First-principles data

interstitial O in amorphous InGaZnO4, at a site where it rests at charge 0 as a peroxide ion, with O bonded to Ga at 1.95 Å, Ga at 2.16 Å, and O bonded to Zn at 1.99 Å, Ga at 2.03 Å, Fermi level at the conduction band minimum, against ½O2 by HSE06 (relaxed in HSE06) (remark: a learned potential made the glass; not checked against measurements, and a related check on crystals missed; one site in one model) => E_form, charge state 0 0.45 eV
PF₂O* on Rh(211) by rev-vdW-DF2 (remark: this method missed its lab check) => formation energy ΔEf with respect to gaseous H₂O, PH₃, HF and H₂ -3.18 eV
COOH* on Mo(111) by optB88-vdW//rev-vdW-DF2 (remark: the same calculation in rev-vdW-DF2 missed its lab check) => ΔE_form with H₂O, CH₄ and H₂ gases as the energy reference 0.39 eV
SiCl on Si-precovered Ru(0001) (15.7 Si/nm²), surface cell area 1.02 nm² by r²SCAN+rVV10//rev-vdW-DF2 (remark: the same calculation in rev-vdW-DF2 missed its lab check on clean surfaces; the layer is metastable) => ΔE_form with SiH₄, HCl and H₂ gases as the energy reference -2.15 eV, shift in adsorption energy vs. the clean surface (positive if weaker) 0.66 eV
WF₂* on W(110) by rev-vdW-DF2 (remark: this method missed its lab check) => formation energy relative to W(s), HF(g) and H₂(g) -1.94 eV
Si(CH3)(OCH(CH2N(CH3)2)(CH3)) adsorbed on Ni(111) by rev-vdW-DF2 (remark: this method missed its lab check) => formation energy referenced to gas-phase CH₄, SiH₄, H₂O, NH₃ and H₂ 1.81 eV
O_i in a-In-Ga-Zn-O (In:Ga:Zn = 1:2:1), at a site where it rests at charge 0 as a peroxide ion, with O bonded to Zn at 2.08 Å, Ga at 2.17 Å, In at 2.22 Å, and O bonded to Ga at 2.12 Å, In at 2.18 Å, Fermi level at the conduction band minimum, against ½O2 by HSE06 (remark: a learned potential made the glass; not checked against measurements, and a related check on crystals missed; a single hole may be bound too weakly; one site in one model; a lower form of another sort isn't counted) => E_form, charge state -1 0.49 eV
an O vacancy near the interface of amorphous Al2O3 on amorphous InGa3Zn2O8, 4.2 Å into the amorphous Al2O3 from interface 1, at a site bonded to 4 Al, Fermi level at the VBM of amorphous InGa3Zn2O8, against O2 molecules by HSE06 (remark: one site in one model; a lower structure may be missing; not checked against measurements) => E_form(q = +2) -1.04 eV
substitutional H on an O site in amorphous indium zinc oxide (In/Zn = 1/5), mean over 7 sites with 4 Zn around the site, Fermi level at the conduction band minimum, against ½O2 and ½H2 by HSE06 (remark: a learned potential made the glass; not checked against measurements) => E_form, charge state +1 2.69 eV
adsorbed CH₃NCH on Si-terminated C54-TiSi₂(111) by r²SCAN+rVV10//rev-vdW-DF2 (remark: the same calculation in rev-vdW-DF2 missed its lab check) => ΔE_form with CH₄, NH₃ and H₂ gases as the energy reference 2.11 eV
one Cl atom replacing one O atom in amorphous In-Ga-Zn oxide (In:Ga:Zn atomic ratio 10:1:1), Fermi level at the conduction band edge, reference states ½Cl₂ and ½O₂, oxygen site with original nearest neighbors Ga (1.84 Å) and In (2.04, 2.14 Å) by HSE06 (relaxed in HSE06) (remark: a learned potential made the glass; not checked against measurements; one site in one model; the ion has left its site, so it's more like an interstitial near a neutral vacancy; includes a lasting rearrangement of the glass) => E_form, charge state -1 2.54 eV
substitutional F on the O site in amorphous In-Zn-O (In:Zn = 5:1), relative to half a molecule each of F₂ and O₂, electron chemical potential at the CBM, O site with original nearest neighbours Zn at 1.97, 2.01 Å and In at 2.16, 2.18 Å by r²SCAN (remark: a learned potential made the glass; not checked against measurements; one site in one model) => E_form, charge state +1 -1.61 eV
SiHBr adsorbed on the (10-12) facet of TaSi₂ with Si as the terminating layer by RPBE//rev-vdW-DF2 (remark: the same calculation in rev-vdW-DF2 missed its lab check; the surface itself rearranges) => ΔE_form with SiH₄, HBr and H₂ gases as the energy reference -1.10 eV
interstitial O in amorphous In-Ga-Zn oxide (In:Ga:Zn = 4:2:3), at a site where it rests at charge 0 as a peroxide ion, with O bonded to Ga at 1.96 Å, In at 2.19 Å, and O bonded to In at 2.09 Å, Zn at 2.19 Å, In at 2.64 Å, Fermi level at the conduction band minimum, against ½O2 by DD-PBE0 (remark: a learned potential made the glass; not checked against measurements, and a related check on crystals missed; one site in one model; includes a lasting rearrangement of the glass) => E_form, charge state -2 -1.58 eV
SiH(CH₃)₂* on Ir(111) by rev-vdW-DF2 (remark: this method missed its lab check; some starts fell apart, so it may be short-lived) => ΔE_form with CH₄, SiH₄ and H₂ gases as the energy reference -0.85 eV
molecule of O₂ occupying an interstice of the amorphous In₂O₃ network, site next to a void, relaxing at q = 0 to triplet O₂ with no O–metal bonds, Fermi level at the CBM, referenced to gas-phase O₂ by HSE06 (remark: a learned potential made the glass; not checked against measurements, and a related check on crystals missed; without dispersion; one site in one model) => E_form, charge state 0 0.97 eV, E_form, charge state -1 1.41 eV
O at an interstitial site in amorphous In-Ga oxide (In:Ga = 2:1 at. ratio), at a site where it rests at charge 0 as a peroxide ion, with O bonded to In at 2.18 Å, In at 2.23 Å, In at 2.26 Å, and O bonded to In at 2.17 Å, In at 2.43 Å, In at 2.56 Å, Fermi level at the conduction band minimum, against ½O2 by HISS (remark: a learned potential made the glass; not checked against measurements, and a related check on crystals missed; one site in one model) => E_form, charge state 0 1.10 eV, E_form, charge state -2 -1.50 eV
PO adsorbed on the (111) facet of CoSi₂ with Si as the terminating layer by RPBE//rev-vdW-DF2 (remark: the same calculation in rev-vdW-DF2 missed its lab check) => ΔE_form with H₂O, PH₃ and H₂ gases as the energy reference -0.61 eV
Cl on O's site in amorphous In-Ga oxide (In:Ga = 1:1), at an O site originally bonded to Ga at 1.84 Å, Ga at 1.84 Å, In at 2.18 Å, Fermi level at the conduction band minimum, against ½Cl2 and ½O2 by HISS (remark: a learned potential made the glass; not checked against measurements; one site in one model; the ion has left its site, so it's more like an interstitial near a neutral vacancy) => E_form, charge state -1 3.32 eV
O_i in a-In-Ga-Zn-O (In:Ga:Zn = 1:1:2), site with a peroxide configuration at q = 0, O–Ga and O–Zn bonds of 1.96 and 2.06 Å on one O and 1.88 and 1.93 Å on the other, respectively, EF at the CBM, referenced to ½O₂ by DD-PBE0 (remark: a learned potential made the glass; not checked against measurements, and a related check on crystals missed; one site in one model) => E_form, charge state 0 1.09 eV, E_form, charge state -2 -2.55 eV
SiH2 adsorbed on Si-terminated ZrSi2(021) (axes c < a < b) by r²SCAN+rVV10//rev-vdW-DF2 (remark: the same calculation in rev-vdW-DF2 missed its lab check) => formation energy ΔEf with respect to gaseous SiH₄ and H₂ -0.95 eV
vacant O site near the boundary between non-crystalline HfO₂ and non-crystalline Al₂O₃, at a depth of 0.5 Å in amorphous HfO₂ from interface 2, with 1 Al and 3 Hf nearest neighbors, EF = E_VBM of a-HfO₂, relative to molecular O₂ by r²SCAN (remark: one site in one model; not converged with the cell's size; a lower structure may be missing; not checked against measurements) => E_form(q = +2) 0.10 eV
CHCHCHC(ads) on IrAl(110) with Al/Ir termination by r²SCAN+rVV10//rev-vdW-DF2 (remark: the same calculation in rev-vdW-DF2 missed its lab check) => formation energy ΔEf with respect to gaseous CH₄ and H₂ 5.30 eV
O_i in a-In-Ga-Zn-O (In:Ga:Zn = 2:1:1), at a site where it rests at charge 0 as a peroxide ion, with O bonded to Zn at 2.09 Å, Zn at 2.13 Å, In at 2.36 Å, and O bonded to Ga at 1.95 Å, Zn at 2.08 Å, In at 2.36 Å, Fermi level at the conduction band minimum, against ½O2 by HISS (remark: a learned potential made the glass; not checked against measurements, and a related check on crystals missed; one site in one model) => E_form, charge state 0 0.58 eV